| Crystal | System | Theory | Remark | Overall energy of reaction per atom etched [eV] |
|---|---|---|---|---|
| amorphous ZrF4 | reaction Zr* + 4 F* + HBr(g) → Zr vacancy + ZrF3Br(g) + HF(g) at a top Zr atom (originally bonded to 6 F), 1.39 nm² slab cell | r²SCAN+rVV10 | this method missed its lab check on which materials etch; one site of one small amorphous model | 3.15 |